DFT results

| Compound | Case | Method | Remark | Result |
|---|---|---|---|---|
| SiO₂(101) surface (α-cristobalite) bearing 4.9 OH/nm² as single silanols | reaction O-SiH(NMe2)2* + OH → O-Si(NMe2)2(OH)* + H (ligand's substitution by a radical; following O-H* + SiH(NMe2)3 → O-SiH(NMe2)2* + HNMe2; the grafted Si is bonded to one O of the surface), 1.63 nm² cell | RPBE//r²SCAN+rVV10 | not checked against measurements; the surface has already gained unpaired spins | adsorption energy before reaction (negative if bound) -1.22 eV |
| chlorine-covered silicon (001)-2×1 surface containing rebonded SB steps | reaction SiH4(g) + Cl* → SiH3* + HCl(g) (exchange with a surface group; the two bonds swap partners) at a surface Si atom that is rebonded to a step, 4.73 nm² cell | r²SCAN+rVV10 | not checked against measurements | adsorption energy before reaction (negative if bound) -0.25 eV; reaction energy ΔE, separated reactants → separated products 0.61 eV; energy change from separated reactants to products still adsorbed on the surface 0.55 eV; product desorption energy 0.07 eV |